Calculated properties

HF-modified Si(100) (6.8 HF nm⁻² added to the bare p(2×2) buckled-dimer surface), recoil ejection of F from the surface, 1.18 nm² slab at 0 K, outermost F launched along the outward normal, 1 bond to substrate Si by DFT-r2SCAN (remark: Bader's method divides the host's own bonds unreliably) -> average Bader charge on the bonded Si neighbours prior to recoil 2.22 e
Si0.5Ge0.5(100)-(2×1), with one H on each dimer atom, then modified (H replaced by F: 0.8 per nm²), recoil ejection of F from the surface, kick along the outward normal to the F atom, which has 1 F-Si bond to the surface and lies 0.06 Å below the highest atom, 1.22 nm² cell at 0 K by DFT-r2SCAN (remark: Bader's method divides the host's own bonds unreliably) -> average Bader charge on the bonded Si neighbours prior to recoil 0.84 e